Computed values

Si3Ge5O16 [P1]
functional: PBEsol+D3
computed band gap: 3.72 eV

UPtAs2 [P4/nmm]
functional: SCAN+rVV10
computed band gap: 0.00 eV

Ga2RuIr [Fm-3m]
functional: GW (G0W0 from PBE)
computed band gap: 0.00 eV

Nb₁₆CuPt [Cmmm], +2.4% (010) biaxial strain, out-of-plane dimension fixed
functional: HSE06
computed band gap: 0.00 eV

AlPd3 [Pm-3m]
functional: r2SCAN
computed band gap: 0.00 eV

SrMnIn₃ [Pm3̄m], uniaxial [001] strain of +2%
functional: HSE06
computed band gap: 0.00 eV

Te₂Se [P6₃mc], initial space group Cmc21
functional: r²SCAN+D3(BJ)
computed band gap: 0.60 eV

C₂GeSi [R3m], -2% biaxial strain parallel to (0001)
functional: r²SCAN+rVV10
computed band gap: 0.00 eV

ReMo₂Te₆ [C2/m]
functional: rVV10+SOC
computed band gap: 0.00 eV

Ni₆CuAgIn₄ [I4/mmm]
functional: r2SCAN
computed band gap: 0.00 eV

AlB₄NP₄ [R3m], pressure: 20 GPa
functional: HISS
computed band gap: 0.00 eV

CrB-type vanadium monoboride, uniaxial [100] strain of -0.75%
functional: PBEsol
computed band gap: 0.00 eV
expt.: unstrained VB (Cmcm): band gap 0 eV (metallic, no gap)

In₆GaSb₇ [R3]
functional: HSE06
computed band gap: 0.33 eV

CdRuNi₂C [P4/mmm], uniaxial [100] strain of +1.5%
functional: PBEsol
computed band gap: 0.00 eV

SrBiFeSnO6 [R3]
functional: PBEsol
remark: not the ground state
computed band gap: 0.54 eV

Li3Ag2Cu [Amm2], -3% biaxial strain in the (001) plane
functional: HSE06
computed band gap: 0.00 eV

PbGe₂SSe₂ [Imm2], pressure: 4 GPa
functional: r²SCANh
computed band gap: 0.39 eV

MgHg4S2Se3 [R3m]
functional: PBEsol
computed band gap: 0.00 eV

Li2BaCrO4 [I-42m], spins parallel
functional: r²SCAN+SOC
computed band gap: 1.59 eV

CuPtAl12 [R-3]
functional: HSE06
computed band gap: 0.00 eV

Au₆InAl [P4/mmm], lattice fixed to that of Pt₆InAl
functional: HSE12s
computed band gap: 0.00 eV

InGa2AlAs4 [Pm]
functional: PBE0@PBE
computed band gap: 1.61 eV

Xe [Im-3m], at 1.5 GPa
functional: DSH
computed band gap: 9.62 eV
expt.: Xe (fcc, Fm-3m) at ambient pressure: band gap 9.3 eV

Ba₂Cu₃P₃ [Immm]
functional: PBEsol
computed band gap: 0.00 eV